Computed values

1. BeZn2CdS4 (space group P-42m): PET-OMAD-S+D3(BJ) (machine-learned potential) G_VRH 31.99 GPa, E_VRH 84.77 GPa, elastic modulus C11 110.2 GPa, elastic modulus C12 68.30 GPa, elastic modulus C13 66.41 GPa, elastic modulus C33 104.1 GPa
2. Ta4Cu2Ni (space group Cmmm, #65): HSEsol average volume per atom 14.7 Å³/atom
3. YIr2B2 (space group Fddd, #70): r²SCAN N(E) within ~0.2 eV of EF 0.429 states/eV per atom
4. CsRbSeF6 (space group P3m1, #156): r²SCAN volumetric mass density 4.272 g/cm^3, ⟨dNN⟩ 2.185 Å, lattice parameter a 6.217 Å, average distance from the Se site to its 6 nearest neighbors 1.949 Å
5. VRuCo2 (space group P4/mmm): optB88-vdW formation enthalpy -0.17 eV/atom
6. ordered BePbP0.5As1.5 (space group C2, #5): GGA-PBEsol formation enthalpy 0.00 eV/atom
7. SrCaMgBiSb (space group Cmc21, #36): r²SCAN calculated band gap 0.68 eV
8. NiAs-type BaO (space group P63/mmc), +2.4% uniaxial strain along [1-100]: GGA-PBEsol strain energy Es 2.472 meV per atom, stress along the uniaxial loading direction (positive for tension) 1.780 GPa
9. Sc2NbZn (space group P4/mmm, #123), -1.2% (100) biaxial strain: GGA-PBEsol (remark: without LO-TO splitting) ω_max(Γ) 235 cm-1
10. Pb3Sn2SeTe4 (space group R-3m), +0.8% biaxial strain in the (11-20) plane: GGA-PBEsol strain energy Es 1.151 meV per atom, average in-plane normal stress (+ tensile, − compressive) 0.724 GPa
11. ordered Mg0.5Cd0.5Te (space group P-4m2, #115), +1.2% (001) biaxial strain: SG4 average volume per atom 33.9 Å³/atom
12. Fr2MnI4Cl2 (space group I4/mmm): HISS (remark: doubtful: the cell and its end members may not have kept one structure) Fr2MnCl6–Fr2MnI6 mixing energy (Fm-3m endmembers as reference) 7.412 meV per atom
13. Zr2CuAs4 (space group P-4m2, #115): r²SCAN formation enthalpy -0.81 eV/atom
14. GaGeAs (space group R-3m, #166), constrained to the GaGeSb lattice: r²SCAN lowest ω_opt(Γ) (< 0 if imaginary) 56.86 cm-1
15. Fr2PdH6 (space group Fm-3m, #225): TASK calculated smallest direct gap 4.970 eV
16. Nb4Pt (space group Fmmm, #69): r²SCAN average volume per atom 17.4 Å³/atom
17. Na3ZnF6 (space group R3), on the lattice of Na3HgF6: HSE (remark: doubtful: the average over energy may be far from the value at the Fermi level itself, and can even change the other way) N(E) within ~0.2 eV of EF 0.968 states/eV per atom
18. TiVAl2 (space group I4/mmm): GGA-PBEsol bulk resistivity at room temperature 22.3 μΩ·cm
19. Al3BN3P (space group P3m1, #156), constrained to the Ga3BN3P lattice: PET-OMat-S (machine-learned potential) (remark: without LO-TO splitting) ω_max(Γ) 831 cm-1
20. CsZnAs (space group P-6m2): HSE lowest ω_opt(Γ) (< 0 if imaginary) 60.31 cm-1
21. ordered In0.8Al0.2N (space group I-4m2, #119): LC-ωPBE calculated smallest direct gap 6.074 eV
22. AgSb (space group Fm-3m, #225): PET-OMAD-S (machine-learned potential) average volume per atom 22.6 Å³/atom
23. Sr2HfS4 (space group I4/mmm, #139): MACE-MPA-0 (machine-learned potential) (remark: without LO-TO splitting) ω_max(Γ) 384 cm-1
24. Hf2SnS3Te3 (space group P3m1, #156): r2SCAN+rVV10 N(E) within ~0.2 eV of EF 0.206 states/eV per atom, G_VRH 17.94 GPa, E_VRH 45.21 GPa, elastic modulus C11 96.78 GPa, elastic modulus C12 26.18 GPa, elastic modulus C13 10.97 GPa